With DFT (PBEsol), we obtain for In3YSb2Te6 (Cm) a polycrystalline longitudinal elastic wave velocity vl of 2.939 km s⁻¹, an aggregate shear-wave velocity VS of 1.592 km s⁻¹ and a θD^el of 166.3 K.
Calculations on MnFe2Ni (R-3m) with DFT (PBEsol) (remark: doubtful) yield a polycrystalline longitudinal elastic wave velocity vl of 6.659 km s⁻¹, an aggregate shear-wave velocity VS of 3.873 km s⁻¹ and a θD^el of 587.8 K.
Calculations on BaCa8As2P4 (P1, triclinic) with r2SCAN meta-GGA yield a polycrystalline longitudinal elastic wave velocity vl of 5.029 km s⁻¹, an aggregate shear-wave velocity VS of 2.800 km s⁻¹ and a θD^el of 303.0 K.
Calculations on Ge4S7O (P1) with HSE06 hybrid DFT yield a polycrystalline longitudinal elastic wave velocity vl of 3.752 km s⁻¹, an aggregate shear-wave velocity VS of 2.354 km s⁻¹ and a θD^el of 268.9 K.
Calculations on Ba2AlAsO6 (Fm-3m, cubic) with MACE-MPA-0 (machine-learned potential) yield a polycrystalline longitudinal elastic wave velocity vl of 6.364 km s⁻¹, an aggregate shear-wave velocity VS of 3.459 km s⁻¹ and a θD^el of 497.6 K.
Calculations on Ba3PCl3 (Pm-3m) with PET-OMAD-S (machine-learned potential) yield a polycrystalline longitudinal elastic wave velocity vl of 3.873 km s⁻¹, an aggregate shear-wave velocity VS of 2.215 km s⁻¹ and a θD^el of 221.8 K.
With EAM (force field), we obtain for Al2WMo (Fm-3m) (remark: doubtful: the cell is unstable against strain in DFT) a polycrystalline longitudinal elastic wave velocity vl of 5.404 km s⁻¹, an aggregate shear-wave velocity VS of 2.553 km s⁻¹ and a θD^el of 337.4 K.
With DFT (PBEsol), we obtain for intermetallic Sr2CdSn3 (Cm, monoclinic) a polycrystalline longitudinal elastic wave velocity vl of 3.187 km s⁻¹, an aggregate shear-wave velocity VS of 1.635 km s⁻¹ and a θD^el of 177.3 K.